Calculations on polar orthorhombic (Pca21) ZrO2 ((011) film at +2% biaxial strain, single domain, axis 1 the long one and 3 along the polarization as counted from fluorite) with DFT-PBEsol (remark: not checked against measurements) yield an elastic modulus C11 of 274 GPa, an elastic modulus C22 of 343 GPa, an elastic modulus C33 of 344 GPa, an elastic modulus C23 of 108 GPa, an elastic modulus C13 of 74 GPa and an elastic modulus C12 of 100 GPa.
With DFT (LDA), we obtain for polar orthorhombic (Pca21) Hf0.5Zr0.5O2 with Ga on 18.8% of the cation sites and compensating vacancies on 4.69% of the O sites (stress-free, one quasi-random Hf13Zr13Ga6O61 cell, single domain, axis 1 the long one and 3 along the polarization as counted from fluorite) (remark: not checked against measurements) an elastic modulus C11 of 306 GPa, an elastic modulus C22 of 341 GPa, an elastic modulus C33 of 331 GPa, an elastic modulus C23 of 120 GPa, an elastic modulus C13 of 103 GPa and an elastic modulus C12 of 132 GPa.
Calculations on polar orthorhombic (Pca21) HfO2 with C on 3.12% of the cation sites (stress-free, one quasi-random Hf31CO64 cell, single domain, axis 1 the long one and 3 along the polarization as counted from fluorite) with DFT (LDA) (remark: not checked against measurements) yield an elastic modulus C11 of 407 GPa, an elastic modulus C22 of 396 GPa, an elastic modulus C33 of 398 GPa, an elastic modulus C23 of 136 GPa, an elastic modulus C13 of 133 GPa and an elastic modulus C12 of 159 GPa.
Calculations on polar orthorhombic (Pca21) Hf₀.₅Zr₀.₅O₂ with Zn on 3.12% of the cation sites and compensating vacancies on 1.56% of the O sites ((111) film with ε_xx = ε_yy = -2% in the film plane, one quasirandom Zr₁₆Hf₁₅ZnO₆₃ supercell, monodomain, index 1 for the long axis, index 3 for the polarization direction relative to fluorite) with DFT-PBEsol (remark: not checked against measurements) yield an elastic modulus C11 of 396 GPa, an elastic modulus C22 of 383 GPa, an elastic modulus C33 of 372 GPa, an elastic modulus C23 of 133 GPa, an elastic modulus C13 of 132 GPa and an elastic modulus C12 of 165 GPa.
With DFT-r2SCAN, we obtain for Zn-Si co-doped wurtzite AlN with 8.33% Zn and 8.33% Si on the cation sites (stress-free, Al₄₀Zn₄Si₄N₄₈ SQS supercell, one configuration, monodomain) (remark: not checked against measurements) an elastic modulus C11 of 395 GPa, an elastic modulus C12 of 136 GPa, an elastic modulus C13 of 105 GPa, an elastic modulus C33 of 379 GPa and an elastic modulus C44 of 117 GPa.
Calculations on Pca21-phase ZrO₂ doped with 6.25% Al and 3.12% Si (cation-site basis) and containing 1.56% compensating O vacancies (O-site basis) (cell and ions relaxed to zero stress, single Zr₂₉Al₂SiO₆₃ SQS cell, single-domain state, 1 along the long axis, 3 along P measured from the fluorite phase) with DFT (LDA) (remark: not checked against measurements; the polar phase is strongly distorted) yield an elastic modulus C11 of 332 GPa, an elastic modulus C22 of 391 GPa, an elastic modulus C33 of 405 GPa, an elastic modulus C23 of 144 GPa, an elastic modulus C13 of 119 GPa and an elastic modulus C12 of 138 GPa.
With r2SCAN+rVV10, we obtain for wurtzite AlN ((0001) film at +1% biaxial strain, single domain) (remark: not checked against measurements) an elastic modulus C11 of 389 GPa, an elastic modulus C12 of 125 GPa, an elastic modulus C13 of 106 GPa, an elastic modulus C33 of 355 GPa and an elastic modulus C44 of 126 GPa.
With DFT-r2SCAN, we obtain for polar orthorhombic (Pca21) Hf0.5Zr0.5O2 with Y on 6.25% of the cation sites and compensating vacancies on 1.56% of the O sites ((111) film at -2% biaxial strain, one quasi-random Hf15Zr15Y2O63 cell, single domain, axis 1 the long one and 3 along the polarization as counted from fluorite) (remark: not checked against measurements) an elastic modulus C11 of 398 GPa, an elastic modulus C22 of 402 GPa, an elastic modulus C33 of 398 GPa, an elastic modulus C23 of 139 GPa, an elastic modulus C13 of 134 GPa and an elastic modulus C12 of 169 GPa.
Calculations on wurtzite GaN doped with 8.33% Gd on the cation sites ((0001) film, +3% biaxial strain, one Ga₄₄Gd₄N₄₈ SQS, single-domain) with DFT (LDA) (remark: not checked against measurements) yield an elastic modulus C11 of 279 GPa, an elastic modulus C12 of 98 GPa, an elastic modulus C13 of 96 GPa, an elastic modulus C33 of 294 GPa and an elastic modulus C44 of 91 GPa.
With DFT-PBEsol, we obtain for wurtzite Al0.67Sc0.33N with Lu on 2.08% of the cation sites (stress-free, one quasi-random Al31Sc16LuN48 cell, single domain) (remark: not checked against measurements) an elastic modulus C11 of 291 GPa, an elastic modulus C12 of 148 GPa, an elastic modulus C13 of 133 GPa, an elastic modulus C33 of 179 GPa and an elastic modulus C44 of 97 GPa.
With DFT-r2SCAN, we obtain for oxygen-doped wurtzite Al₀.₆₇Sc₀.₃₃N (6.25% of the anion sites) with 2.08% compensating cation vacancies (stress-free, Al₃₁Sc₁₆N₄₅O₃ SQS supercell, one configuration, monodomain) (remark: not checked against measurements) an elastic modulus C11 of 297 GPa, an elastic modulus C12 of 143 GPa, an elastic modulus C13 of 122 GPa, an elastic modulus C33 of 208 GPa and an elastic modulus C44 of 98 GPa.
With DFT-r2SCAN, we obtain for polar orthorhombic (Pca21) Hf₀.₅Zr₀.₅O₂ with Ce on 6.25% of the cation sites ((111) film with ε_xx = ε_yy = 0% in the film plane, one quasirandom Hf₁₅Zr₁₅Ce₂O₆₄ supercell, monodomain, index 1 for the long axis, index 3 for the polarization direction relative to fluorite) (remark: not checked against measurements) an elastic modulus C11 of 356 GPa, an elastic modulus C22 of 394 GPa, an elastic modulus C33 of 387 GPa, an elastic modulus C23 of 132 GPa, an elastic modulus C13 of 108 GPa and an elastic modulus C12 of 140 GPa.